r2SCAN+U run on Li2MnGeO4 (space group Pmn2_1, No. 31) finished: E_f = -2.18 eV per atom